First-principles data

| crystal | symmetry | method | result | experimental value |
|---|---|---|---|---|
| PdCo | Pm3̄m | r²SCAN | mass per unit volume 10.04 g/cm³; formation energy ΔE_cp relative to the most competing phases 91 meV atom⁻¹; energy of cohesion 4.34 eV atom⁻¹; density of states at the Fermi level 0.66 per eV per atom | - |
| rubidium perchlorate (RbClO₄) | I4₁/amd | HSE06 | formation energy per atom -0.63 eV atom⁻¹ | RbClO4 (Pnma): formation enthalpy -103.87 kcal/mol (298 K) |
| cobalt trifluoride (CoF₃) | Fd3̄m | r²SCAN+rVV10 | net spin moment 0.25 μB per atom | - |
| RbAcSnO4 | I4mm | r²SCANh | V/N 15.7 Å³ per atom | - |
| Ca₇Se₆Cl₂ | P4/mmm | r²SCAN | r2SCAN electronic dielectric constant 4.47 | - |
| Li₅PO | Pnma | r²SCAN+rVV10 | mass per unit volume 1.69 g/cm³; formation energy ΔE_cp relative to the most competing phases 39 meV atom⁻¹; energy of cohesion 3.35 eV atom⁻¹ | - |
| Li2AgF4 | C2/c | r²SCAN | current spin polarization along the optimal direction 0.0 %; max. AM spin splitting 0.00 eV; average altermagnetic spin splitting 0.000 eV; energy of the lowest non-altermagnetic order relative to the lowest altermagnetic order -2.6 meV per magnetic atom | - |
| Li2ZnB2O5 | Cm | HSE06 | calculated smallest direct band-gap energy E_g,dir 5.98 eV | - |